gaseous IrMeF, name: fluoro(methyl)iridium | r2SCAN-D4//ωB97X-D3(BJ) (remark: a ground state's spin is unsure) | electronic energy of the S = 3/2 state relative to the S = 1/2 state: 0.11 eV